DFT results

| compound | space group | case | method | result | measured |
|---|---|---|---|---|---|
| Fe11Ti(PO4)8 | P1 | - | r2SCAN+U | formation energy per atom -2.19 eV per atom | - |
| Ba8Pt3Bi3 | R3 | - | r2SCAN+rVV10 | K0 29 GPa | - |
| Ga3Sb2As | Cmc21 | - | r2SCAN+rVV10 | average volume per atom 26.4 Å3/atom | - |
| SnBi | R3m | - | r2SCAN+rVV10 | volumetric mass density 7.39 g/cm^3; E_compound − E_competing phases 60 meV/atom; E_coh 2.95 eV per atom; DOS at EF 0.07 per eV per atom | - |
| open-framework Si (Si24) | Cmcm | - | r²SCAN | mean surface energy of the equilibrium morphology 1.28 J/m²; Wulff area ratio A_{hkl}/A_total for the dominant form 22 %; flatness of the Wulff construction 1.05; elongation of the Wulff polyhedron 1.15; equilibrium crystal shape (ECS) sphericity Ψ 0.95; formation energy of a 5-nanometer particle 0.328 eV per atom | Si (Fd-3m): surface energy 1.24 J/m² |
| YAlC | Cmcm | - | r²SCAN | elastic shear modulus 74 GPa; tensile modulus 181 GPa | - |
| Al3TaO7 | P-1 | - | HSE | calculated band-gap energy 5.20 eV | - |
| MoOsB4 | Pmma | (001) facet, slab: large | r²SCAN | ΔE_H2O* (r2SCAN) -0.43 eV; ΔE_NH3* (r2SCAN) -1.17 eV; H2O adsorption energy minus NH3 adsorption energy with the r2SCAN meta-GGA functional 0.75 eV | - |
| Fe7Pd3 | P4/mmm | - | r²SCAN | K0 170 GPa | - |
| NH4Cu2Mg2Br7 | Pc | - | HSEsol | calculated band-gap energy 3.53 eV | - |
| NaGdGe28Te6Se24 | P1 | - | r²SCAN | formation energy per atom -0.24 eV per atom | - |
| YCoAl | Pnma | - | r²SCAN | elastic shear modulus 46 GPa; tensile modulus 115 GPa | - |
| Gd2IrTe | Pnma | - | r2SCAN+rVV10 | calculated band-gap energy 0.00 eV | - |
| BaCaMgTe3 | Cmcm | - | r2SCAN+rVV10 | average volume per atom 34.1 Å3/atom | - |
| NaLa2Zr2Ta3S10 | Amm2 | - | r²SCAN | formation energy per atom -1.71 eV per atom | - |
| TiGe2O6 | C2 | (001) surface | r²SCAN | surface energy 0.64 J/m² | - |